Computed values

Calculations on CrNbP₄O₁₄ (P1, #1) (temperature: 600) with Boltzmann equation in r2SCAN+U yield an average frequency-normalised phonon broadening at 600 K from r2SCAN+U Boltzmann transport calculations of 3.34 % and a wave-like tunneling fraction of the lattice thermal conductivity at 600 K from the Boltzmann transport equation with r2SCAN+U of 26.39 %.
With Boltzmann equation in r2SCAN+U, we obtain for V₄NiCuO₁₂ (P1̄, #2) (temperature: 600) an average frequency-normalised phonon broadening at 600 K from r2SCAN+U Boltzmann transport calculations of 7.73 % and a wave-like tunneling fraction of the lattice thermal conductivity at 600 K from the Boltzmann transport equation with r2SCAN+U of 33.14 %.
With Boltzmann equation in r2SCAN+U, we obtain for Ba2V3O9 (P21) an average frequency-normalised phonon broadening at 600 K from r2SCAN+U Boltzmann transport calculations of 11.76 %.